DFT results

crystal & case & theory & remark & average initial-state O 1s core-level binding energy shift relative to the same atoms in the defect-free structure [eV] \\
\hline
amorphous InGaZnO4 (cooled at 3 K/ps) & 11 O atoms (those within 4 Å of the defect) at an O vacancy (charge 0; the missing O was bonded to 3 In; nearest metals In at 1.9 Å, In at 2.0 Å, In at 2.1 Å, Zn at 2.9 Å and Ga at 3.4 Å) & r²SCAN & not checked against measurements; a learned potential made the glass & 0.07 \\